{"compound": "CoNiAs2 (11-20) surface", "space_group": "P-3m1", "system": "7.2 Å thin film", "method": "DFT (LDA)", "E_vac − EF [eV]": 5.22}
{"compound": "Zn3GeO4", "space_group": "R3m", "system": "neutral Zn-site vacancy (V_{Zn}) (3-fold site), 32 atoms per supercell, pure elements as reference", "method": "DFT (LDA)", "remark": "doubtful: it includes the strain energy of another functional's geometry", "E_f [eV]": 0.94}
{"compound": "Hf3ZrTi2N6", "space_group": "P2/m", "system": "neutral C interstitial (C_{i}), periodic cell with 24 atoms", "method": "DFT-PBEsol", "largest host-atom relaxation distance [angstrom]": 1.296}
{"compound": "beta-GaAlO3 (100) surface", "system": "11.8 Å thin film", "method": "DFT-PBEsol", "ionization potential [eV]": 7.18}
{"compound": "MoSiC2", "space_group": "P63mc", "system": "N substituting for C (next to 3 Mo and 1 Si), 1 in 16", "method": "DFT-PBE", "substitution energy [eV]": -1.49}
{"compound": "In2SeS2", "space_group": "Cc", "system": "Cl-for-Se substitution (Cl_{Se}), 12.5% Cl doping", "method": "DFT-PBEsol", "unit-cell parameter a [angstrom]": 12.20, "unit cell dimension b [angstrom]": 7.033, "unit-cell edge length c [angstrom]": 7.386, "average bond length at the dopant site (3 nearest neighbors) [angstrom]": 2.852, "volumetric strain based on volume per atom [%]": -0.337}
{"compound": "PVC2", "system": "2D form", "method": "HSEsol", "ionization potential [eV]": 6.88}
{"compound": "aluminum oxide (Al2O3)", "space_group": "R3m", "system": "neutral O-site vacancy (V_{O}) (site 2 of 3), O-rich environment, 35 atoms per supercell", "method": "MACE-MPA-0 (machine-learned potential)", "E_f [eV]": 7.37}
{"compound": "Hf2TiC3 (001) surface", "space_group": "Immm", "system": "19.1 Å thin film", "method": "DFT-PBEsol", "electronic density of states near the Fermi level (within about 0.2 eV) [states/eV per atom]": 0.249}
{"compound": "SbAsS3", "space_group": "Pmn21", "method": "PBE+D3(BJ)", "E_form [eV per atom]": -0.28}
{"compound": "indium arsenide (InAs)", "space_group": "Imm2", "system": "neutral In-site vacancy (V_{In}), in-plane strain: +2.25% biaxial, plane: (110), cell size: 32 atoms, μ_As at the As-rich limit", "method": "r2SCAN+rVV10", "remark": "doubtful", "E_f [eV]": 3.23}
{"compound": "YAlPAs", "space_group": "Pmm2", "system": "S-for-P substitution (S_{P}), substituted fraction x = 1/8", "method": "DFT (LDA)", "remark": "doubtful: it includes the strain energy of another functional's geometry", "substitution energy [eV]": -1.22}
{"compound": "GaInO3", "space_group": "R3c", "method": "DFT (r2SCAN)", "computed VBM–CBM gap [eV]": 2.13, "measured": "GaInO3 (β-Ga2O3 type, C2/m): band gap 3.3 eV (approximate)"}
{"compound": "VSnS3Se", "space_group": "P21/m", "system": "2D form, 1L", "method": "PBE+D3(BJ)", "average nearest-neighbor distance [angstrom]": 2.425, "thickness d from the bottommost to the topmost atom [angstrom]": 3.070, "unit-cell parameter a [angstrom]": 3.416, "unit cell dimension b [angstrom]": 6.390}
{"compound": "PbGe2Si9C12", "space_group": "P3m1", "method": "DFT-PBEsol", "conduction-band effective mass [mₑ]": 0.46}
{"compound": "ordered WS0.5Se1.5", "space_group": "C2/m", "system": "2D form, 1L", "method": "PBE+D3(BJ)", "E_form [eV per atom]": -0.54}
{"compound": "ordered ZnS0.8Te0.2 (100) surface", "space_group": "I-4m2", "system": "5.8 Å thin film", "method": "DFT (LDA)", "average nearest-neighbor distance [angstrom]": 2.287, "slab thickness between the outermost nuclei [angstrom]": 4.624, "separation of the closest pair of atoms [angstrom]": 2.245}
{"compound": "rock-salt magnesium telluride", "method": "HSE06@PBE", "computed VBM–CBM gap [eV]": 1.07, "measured": "MgTe (phase not stated): band gap 3.49 eV"}
{"compound": "wurtzite GaN", "space_group": "P63mc", "system": "(10-10) surface, 8.3 Å film", "method": "HSE06@PBE", "ionization potential [eV]": 6.53, "measured": "GaN (P63mc): ionisation energy 7.5 eV (p-type; sum of electron affinity and band gap)"}
{"compound": "cadmium hafnate (CdHfO3)", "space_group": "R3c", "method": "DFT-PBEsol", "E_form [eV per atom]": -2.61}
{"compound": "CaBi2 (001) surface", "space_group": "Cmcm", "system": "11.3 Å thin film", "method": "DFT (r2SCAN)", "electronic density of states near the Fermi level (within about 0.2 eV) [states/eV per atom]": 0.639}
{"compound": "ZnCd3O4", "space_group": "P-43m", "system": "Mg substituting for Zn, 1 in 4", "method": "MACE-MPA-0 (machine-learned potential)", "substitution energy [eV]": -2.42}
{"compound": "Ge3CSi16", "space_group": "P1", "method": "SevenNet-l3i5 (machine-learned potential)", "bulk modulus B [GPa]": 85}
{"compound": "TiTaAl4", "space_group": "Amm2", "method": "PET-OMAD-S (machine-learned potential)", "remark": "without LO-TO splitting", "ω_max(Γ) [1/cm]": 348}